Compound	Case	Method	Shortest Pd-Pd distance within the cluster [Å]	Shortest distance to a surface O atom [Å]	Net Bader charge on the cluster [e]	Net Hirshfeld spin moment on the cluster [μB]	Adhesion energy against the free cluster frozen in this shape (positive if bound) [eV]
2-atom Pd cluster on the bare m-HfO2(-111) surface	lowest flat-lying form	r2SCAN+rVV10	2.65	2.19	-0.03	0.0	3.67